crystal, space group, theory, calculated Eg [eV]
vacancy-ordered double perovskite Cs2SnBr6, Fm-3m, DFT-LDA, 1.23